DFT (r2SCAN) gives Si_C near the nitrided SiO₂/4H-SiC(112̄0) interface (6.8 Å into the 4H-SiC from interface 2, at a site bonded to 4 Si) (remark: one site in one model; one charge is only metastable; the same calculation in HSE06 missed its lab check) a Fermi level above the 4H-SiC VBM at which charge states +2 and +1 have equal formation energy of -0.31 eV.